DFT results

Within r2SCAN+rVV10, Cs2NbTe3 (cesium niobium telluride) (No. 63) is found to have an effective mass of electrons along the crystallographic c axis of 1.1 m₀, an electron effective mass along a of 6.8 m₀ and a b-axis electron effective mass of 8.2 m₀.

Within r²SCAN, SrPuO3 (strontium plutonium oxide) (No. 74) is found to have an energy separation to the next valence band of the same spin of 0.17 eV.